[r²SCAN+rVV10] AlN(101̄0) with 1 ML of NH₂ on Al and 1 ML of H on N (1 ML = one per top-layer atom of that element), Ti atom (in Cl3Ti; bonded to 3 Cl, and to 2 N of the surface) of the adsorbed product of the step N-H* + TiCl4 → N-TiCl3* + HCl, adsorbate coverage of 1.08 per nm² (remark: the product may have lower forms): smallest bond length d(Ti–Cl) = 2.26 Å, maximum Ti–Cl bond length = 2.45 Å, shortest Ti–N bond length to the surface = 1.70 Å, length of the longest bond from titanium to surface nitrogen = 2.25 Å, height above the topmost non-hydrogen atom of the adsorbate-free surface = 1.2 Å